r²SCAN run on TiW₄Cr in C2/m finished: states at Fermi level with spin-orbit coupling = 0.49 per eV per atom, cohesive energy with spin-orbit coupling = 6.39 eV/atom